{"compound": "VSn2F6", "space_group": "No. 164", "system": "119Sn Mössbauer spectroscopy", "method": "r2SCAN", "δ(Sn) relative to CaSnO3 or SnO2 [mm/s]": 3.54, "Sn quadrupole splitting [mm/s]": 1.58, "V_zz at the Sn nucleus [×10²¹ V/m²]": -19.0, "asymmetry parameter η of the Sn EFG tensor": 0.00}
{"compound": "SnAg5Ba6", "space_group": "No. 71", "system": "119Sn Mössbauer spectroscopy", "method": "r2SCAN", "δ(Sn) relative to CaSnO3 or SnO2 [mm/s]": 2.07, "Sn quadrupole splitting [mm/s]": -0.51, "V_zz at the Sn nucleus [×10²¹ V/m²]": 5.45, "asymmetry parameter η of the Sn EFG tensor": 0.93}
{"compound": "SnZnHfMg", "space_group": "No. 47", "system": "119Sn Mössbauer spectroscopy", "method": "r2SCAN", "δ(Sn) relative to CaSnO3 or SnO2 [mm/s]": 1.73, "Sn quadrupole splitting [mm/s]": -1.48, "V_zz at the Sn nucleus [×10²¹ V/m²]": 17.2, "asymmetry parameter η of the Sn EFG tensor": 0.49}
{"compound": "Sn3In2Ba", "space_group": "No. 191", "system": "119Sn Mössbauer spectroscopy", "method": "r2SCAN", "δ(Sn) relative to CaSnO3 or SnO2 [mm/s]": 2.67, "Sn quadrupole splitting [mm/s]": -0.56, "V_zz at the Sn nucleus [×10²¹ V/m²]": 5.91, "asymmetry parameter η of the Sn EFG tensor": 0.93}